Calculated properties

Task: estimate the SCAN+rVV10 result for NaTiIrSn [F$\bar{4}$3m].
Answer: median ħω of optical transitions 3.065 eV

Task: estimate the HISS result for an ultrathin sheet of In$_{5}$GaTeSe$_{5}$ [Cm] (N = 2 layers).
Answer: theoretical bandgap 2.04 eV

Task: estimate the r2SCAN result for Sc$_{6}$S$_{2}$Se [C2/m].
Answer: density of states within about 0.4 eV of the Fermi energy 0.882 states/eV per atom

Q: What does HSE06 give for a neutral Pd vacancy in SrPd4Si2 [P42/mnm] (28-atom cell, from the pure elements) (remark: doubtful: it includes the strain energy of another functional's geometry)?
A: The defect formation energy is 2.21 eV.

Task: estimate the r2SCAN result for the (010) surface of Mn2Fe3Al3 [Immm] (7.9 Å film) (remark: doubtful).
Answer: workfunction 4.73 eV

Q: What does PBEsol+DMFT give for a neutral Va_S center (site 5 of 8) in trigonal Ta2WVS8 [P3m1] (36-atom cell)?
A: The largest screened d-shell local moment in the paramagnetic phase is 0.792 μ_B and the largest unscreened (instantaneous) d-shell local moment is 1.939 μ_B.

Task: estimate the r2SCAN result for Sb substituting for Si in LaIrSiN [P4/nmm] (1 in 8).
Answer: a-axis length 4.038 angstrom, c 8.327 angstrom, mean shortest interatomic distance from the doping site 2.004 angstrom and lattice volume change on a per-atom basis 2.380 %

Q: What does BEEF-vdW give for P replacing S (PS) (next to 1 Zn) in Zn$_{2}$In$_{2}$S$_{5}$ [R3m] (substitution level 1/20) (remark: doubtful: it includes the strain energy of another functional's geometry)?
A: The substitution energy E$_{sub}$ is 2.03 eV.

Q: What does r2SCAN give for a (100) slab of CsGdTe$_{4}$ [P4/nbm] (10.2 Å slab)?
A: The IP is 4.67 eV.

Task: estimate the HSE06 result for ordered Mg$_{0.4}$Hg$_{0.2}$Zn$_{0.4}$Te [Imm2].
Answer: a-axis length 7.800 angstrom, unit-cell edge length b 22.41 angstrom and c 4.488 angstrom

Task: estimate the r2SCAN result for Cd substituting for Ga in LaAuGa2Al4 [P4/mmm] (1 in 8).
Answer: density of states within about 0.4 eV of the Fermi energy 0.222 states/eV per atom

Task: estimate the r2SCAN result for a (10$\bar{1}$0) slab of La$_{6}$RuSn$_{2}$ [P$\bar{6}$2m] (21.8 Å slab).
Answer: average nearest-neighbor distance ⟨d$_{NN}$⟩ 3.138 angstrom, geometric slab thickness excluding atomic radii 20.78 angstrom and smallest interatomic separation 2.835 angstrom

Task: estimate the HSE06 result for a (010) slab of Cs$_{2}$AgCuO$_{4}$ [Amm2] (7.8 Å slab).
Answer: average nearest-neighbor distance ⟨d$_{NN}$⟩ 2.097 angstrom, geometric slab thickness excluding atomic radii 5.231 angstrom and smallest interatomic separation 1.820 angstrom

Task: estimate the HSE06 result for Sc10As3Se3 [P31m].
Answer: density of states within about 0.4 eV of the Fermi energy 0.522 states/eV per atom

Q: What does N12 give for Hf replacing Zr (HfZr) in ordered Zr$_{0.5}$Ti$_{0.5}$PdCuIn [P$\bar{4}$m2] (substitution level 1/4)?
A: The substitution energy E$_{sub}$ is 0.18 eV.

Q: What does PBEsol give for Ba3La3AsP2Se3 [Cm]?
A: The polycrystalline longitudinal sound velocity is 4.231 km/s, the polycrystalline transverse sound velocity is 2.417 km/s and the θ$_{D}$^el is 254.4 K.